DFT results

Q: What does r2SCAN give for the C11b WSi2(110) / 4 atomic planes of bcc Ta(110) / C11b WSi2(110) junction (listed from the bottom up, matched at 3:7:3 surface cells, strained by up to 1.9%, each crystal's close-packed rows turned from the last one's by 6° then 6°) (remark: an idealized interface)?
A: The areal net Bader charge density of the lower WSi2 slab is -4.0 e/nm², the Bader charge per area on the Ta (positive = electron loss) is 8.1 e/nm² and the Q_Bader/A of the upper WSi2 is -4.0 e/nm².

Q: What does r2SCAN give for the C11b-WSi2(110)/B1-TaN(111) (7 atomic planes, N-terminated)/C11b-WSi2(110) stack (layers named in order from the bottom, domain matching 3:7:3 in surface cells, strain within 3.4%, close-packed rows offset in azimuth by 19° then 19° relative to the preceding layer) (remark: an idealized interface; a layer is distorted or partly rebuilt; a lower structure may exist)?
A: The areal net Bader charge density of the lower WSi2 slab is 10.4 e/nm², the TaN net Bader charge per unit interface area is -17.6 e/nm² and the Q_Bader/A of the upper WSi2 is 7.2 e/nm².